First-principles data

Compound; Case; Functional; Remark; Lowest of the three local vibrational mode (LVM) frequencies of Br in the frozen host [cm-1]; Vibrational wavenumber of Br in the frozen host (intermediate of three modes) [cm-1]; Br vibrational frequency (frozen host, highest of three modes) [cm-1]
one bromine atom introduced into the amorphous TaN structure; in one cell, at the highest saddle of the easiest endless path, with nearby atoms Ta 2.48, N 2.55, Ta 2.56, Ta 2.68, Ta 2.77, Ta 2.79, Ta 2.79, Ta 3.07 Å away; r2SCAN meta-GGA; "a learned potential made the glass; no mode is imaginary here, as the unstable one also moves the host"; 120; 188; 272